Simulation summary

At the HSE06 on r²SCAN geometries level, an O atom (bonded to 1 In and 2 Ga; 3.98 Å from the defect) at an O vacancy holding one H (charge -1; as H on metal; the missing O was bonded to 1 In, 2 Ga and 1 Zn; nearest metals Ga at 1.6 Å, In at 1.8 Å, Ga at 2.1 Å, Zn at 2.6 Å and Zn at 3.6 Å) in a-In–Ga–Zn–O with cation ratio In:Ga:Zn = 1:2:1 (remark: such values missed their lab check; a learned potential made the glass; metals trap two of the electrons, and in HSE06 such forms are almost never as stable as charge +1) shows a quadrupole coupling C_Q of ¹⁷O of 5.73 MHz.
At the LAK on r²SCAN geometries level, an O atom (bonded to 2 Ga and 2 Zn; to 2 Ga and 1 Zn without the defect; 3.88 Å from the defect) at interstitial H (charge -1; as H on metal; nearest metals Ga at 1.6 Å, Zn at 2.0 Å, Ga at 2.8 Å, In at 3.0 Å and Ga at 3.3 Å) in InGaZnO4 in the amorphous phase (remark: such values missed their lab check; a learned potential made the glass; usually not the lowest form at this charge; includes a lasting rearrangement of the glass; the sign means little, as η is near 1) shows a quadrupole coupling C_Q of ¹⁷O of 2.16 MHz.
According to HSE06 on r²SCAN geometries, an O atom (bonded to 4 Zn at 1.91 to 1.99 Å) in a-In–Ga–Zn–O with cation ratio In:Ga:Zn = 1:3:6 (non-defective cell, melt-quench realization 1) (remark: such values missed their lab check; a learned potential made the glass) has a quadrupole coupling C_Q of ¹⁷O of 2.78 MHz.
According to LAK on r²SCAN geometries, an O atom (bonded to 3 In and 1 Zn at 2.14 to 2.41 Å) in a-In-Zn-O (cation ratio In:Zn = 1:1) (non-defective cell, melt-quench realization 3) (remark: such values missed their lab check; a learned potential made the glass) has a quadrupole coupling C_Q of ¹⁷O of 3.57 MHz.
According to DFT (r2SCAN), an O atom (bonded to 3 In at 2.12 to 2.14 Å) in amorphous In-Ga-Zn oxide (In:Ga:Zn = 3:1:1) (defect-free, quenched sample 4) (remark: such values missed their lab check; a learned potential made the glass) has a quadrupole coupling C_Q of ¹⁷O of 4.63 MHz and a field-gradient asymmetry η of 0.72.
According to HSE06 on r²SCAN geometries, an O atom (bonded to 4 Zn; 3.29 Å from the defect) at interstitial H (charge -1; as a hydroxyl; nearest metals In at 2.3 Å, Zn at 2.4 Å, Zn at 2.5 Å, Zn at 2.5 Å and Zn at 2.6 Å) in a-In-Zn-O (cation ratio In:Zn = 1:5) (remark: such values missed their lab check; a learned potential made the glass; metals trap two of the electrons, and in HSE06 such forms are almost never as stable as charge +1; the sign means little, as η is near 1) has a quadrupole coupling C_Q of ¹⁷O of -1.08 MHz.
At the DFT (r2SCAN) level, an O atom (bonded to 2 Ga and 1 Zn; 3.74 Å from the defect) at interstitial H (charge -1; as H on metal; nearest metals Ga at 1.7 Å, In at 1.9 Å, Zn at 2.7 Å, In at 3.1 Å and Zn at 3.2 Å) in a-In–Ga–Zn–O with cation ratio In:Ga:Zn = 1:1:2 (remark: such values missed their lab check; a learned potential made the glass; usually not the lowest form at this charge) shows a quadrupole coupling C_Q of ¹⁷O of -4.80 MHz and a field-gradient asymmetry η of 0.42.
According to HSE06 on r²SCAN geometries, an O atom (bonded to 4 Zn; 3.87 Å from the defect) at an O vacancy holding two H (charge +2; as one H on metal and a hydroxyl; the missing O was bonded to 2 In and 2 Zn; nearest metals Zn at 1.8 Å, Zn at 2.3 Å, In at 2.5 Å, In at 2.6 Å and Zn at 2.8 Å) in a-In-Zn-O (cation ratio In:Zn = 1:3) (remark: such values missed their lab check; a learned potential made the glass) has a quadrupole coupling C_Q of ¹⁷O of -1.85 MHz.
At the DFT (r2SCAN) level, an O atom (bonded to 3 In; 2.80 Å from the defect) at an O vacancy (charge +2; the missing O was bonded to 3 In and 1 Zn; nearest metals In at 2.4 Å, Zn at 2.5 Å, In at 2.6 Å, In at 2.6 Å and In at 3.4 Å) in amorphous In-Ga-Zn oxide (In:Ga:Zn = 2:1:1) (remark: such values missed their lab check; a learned potential made the glass) shows a quadrupole coupling C_Q of ¹⁷O of 5.30 MHz and a field-gradient asymmetry η of 0.14.
At the LAK on r²SCAN geometries level, an O atom (bonded to 4 In; 3.70 Å from the defect) at an O vacancy holding two H (charge +2; as one H on metal and a hydroxyl; the missing O was bonded to 4 In; nearest metals In at 2.1 Å, In at 2.2 Å, In at 2.3 Å, In at 2.3 Å and In at 3.4 Å) in a-In–Ga–Zn–O with cation ratio In:Ga:Zn = 10:1:1 (remark: such values missed their lab check; a learned potential made the glass) shows a quadrupole coupling C_Q of ¹⁷O of 2.58 MHz.
At the HSE06 on r²SCAN geometries level, an O atom (bonded to 1 Ga and 3 Zn; 3.84 Å from the defect) at an O vacancy (charge 0; the missing O was bonded to 1 Ga and 3 Zn; nearest metals Ga at 1.6 Å, Zn at 1.8 Å, Zn at 2.5 Å, Zn at 2.7 Å and Ga at 3.6 Å) in a-Ga-Zn-O (cation ratio Ga:Zn = 1:1) (remark: such values missed their lab check; a learned potential made the glass) shows a quadrupole coupling C_Q of ¹⁷O of 4.26 MHz.
According to r²SCAN with semicore states, an O atom (bonded to 4 In at 2.12 to 2.48 Å) in In2O3 in the amorphous phase (non-defective cell, melt-quench realization 1) (remark: such values missed their lab check; a learned potential made the glass) has a quadrupole coupling C_Q of ¹⁷O of 2.69 MHz.
At the HSE06 on r²SCAN geometries level, an O atom (bonded to 3 Ga; 2.94 Å from the defect) at an O vacancy holding one H (charge +1; as H on metal; the missing O was bonded to 1 In and 2 Ga; nearest metals Ga at 2.1 Å, In at 2.3 Å, Ga at 2.7 Å, Ga at 3.3 Å and In at 3.5 Å) in a-In-Ga-O (cation ratio In:Ga = 3:1) (remark: such values missed their lab check; a learned potential made the glass) shows a quadrupole coupling C_Q of ¹⁷O of 4.60 MHz.
According to LAK on r²SCAN geometries, an O atom (bonded to 4 Zn at 1.98 to 2.00 Å) in amorphous In-Ga-Zn oxide (In:Ga:Zn = 1:1:4) (defect-free, quenched sample 4) (remark: such values missed their lab check; a learned potential made the glass; the sign means little, as η is near 1) has a quadrupole coupling C_Q of ¹⁷O of 1.73 MHz.
According to r²SCAN with semicore states, an O atom (bonded to 2 Ga and 1 Zn at 1.84 to 1.92 Å) (the lower in coupling of 2 such) in amorphous In-Ga-Zn oxide (In:Ga:Zn = 1:3:2) (defect-free, quenched sample 5) (remark: such values missed their lab check; a learned potential made the glass) has a quadrupole coupling C_Q of ¹⁷O of 4.78 MHz.
According to DFT (r2SCAN), an O atom (bonded to 2 In, 1 Ga and 1 Zn; 2.81 Å from the defect) at interstitial H (charge -1; as a hydroxyl; nearest metals Zn at 2.3 Å, Zn at 2.4 Å, Ga at 2.7 Å, Zn at 2.7 Å and Ga at 2.7 Å) in a-In–Ga–Zn–O with cation ratio In:Ga:Zn = 2:2:1 (remark: such values missed their lab check; a learned potential made the glass; the structure isn't a minimum in HSE06; metals trap two of the electrons, and in HSE06 such forms are almost never as stable as charge +1) has a quadrupole coupling C_Q of ¹⁷O of -1.60 MHz and a field-gradient asymmetry η of 0.44.
According to LAK on r²SCAN geometries, an O atom (bonded to 3 In and 1 Zn at 1.94 to 2.28 Å) in amorphous In-Ga-Zn oxide (In:Ga:Zn = 4:2:3) (defect-free, quenched sample 4) (remark: such values missed their lab check; a learned potential made the glass) has a quadrupole coupling C_Q of ¹⁷O of 1.67 MHz.
At the HSE06 on r²SCAN geometries level, an O atom (bonded to 2 In and 1 Ga at 1.83 to 2.16 Å) in a-In–Ga–Zn–O with cation ratio In:Ga:Zn = 4:1:1 (non-defective cell, melt-quench realization 3) (remark: such values missed their lab check; a learned potential made the glass) shows a quadrupole coupling C_Q of ¹⁷O of 4.56 MHz.
At the LAK on r²SCAN geometries level, an O atom (bonded to 2 In, 1 Ga and 1 Zn at 1.89 to 2.36 Å) in amorphous In-Ga-Zn oxide (In:Ga:Zn = 2:1:3) (defect-free, quenched sample 2) (remark: such values missed their lab check; a learned potential made the glass) shows a quadrupole coupling C_Q of ¹⁷O of 2.60 MHz.
At the HSE06 on r²SCAN geometries level, an O atom (bonded to 1 In and 2 Ga; 3.67 Å from the defect) at interstitial H (charge -1; as a hydroxyl; nearest metals Ga at 2.5 Å, In at 2.6 Å, Ga at 2.7 Å, In at 2.7 Å and In at 3.5 Å) in a-In-Ga-O (cation ratio In:Ga = 1:2) (remark: such values missed their lab check; a learned potential made the glass; metals trap two of the electrons, and in HSE06 such forms are almost never as stable as charge +1; includes a lasting rearrangement of the glass) shows a quadrupole coupling C_Q of ¹⁷O of 4.71 MHz.
At the DFT (r2SCAN) level, an O atom (bonded to 3 Ga at 1.83 to 1.98 Å) (the lower in coupling of 2 such) in a-Ga-Zn-O (cation ratio Ga:Zn = 2:1) (non-defective cell, melt-quench realization 2) (remark: such values missed their lab check; a learned potential made the glass) shows a quadrupole coupling C_Q of ¹⁷O of 4.39 MHz and a field-gradient asymmetry η of 0.33.
At the r²SCAN with semicore states level, an O atom (bonded to 3 In and 1 Zn at 2.10 to 2.38 Å) in a-In–Ga–Zn–O with cation ratio In:Ga:Zn = 3:1:2 (non-defective cell, melt-quench realization 4) (remark: such values missed their lab check; a learned potential made the glass) shows a quadrupole coupling C_Q of ¹⁷O of 3.43 MHz.
At the DFT (r2SCAN) level, an O atom (bonded to 1 In and 3 Zn; 3.81 Å from the defect) at interstitial H (charge -1; as a hydroxyl; nearest metals Zn at 2.3 Å, Zn at 2.3 Å, Zn at 2.5 Å, In at 2.6 Å and Ga at 2.7 Å) in a-In–Ga–Zn–O with cation ratio In:Ga:Zn = 5:1:6 (remark: such values missed their lab check; a learned potential made the glass; it may ionize in a larger cell; metals trap two of the electrons, and in HSE06 such forms are almost never as stable as charge +1; includes a lasting rearrangement of the glass) shows a quadrupole coupling C_Q of ¹⁷O of 1.50 MHz and a field-gradient asymmetry η of 0.81.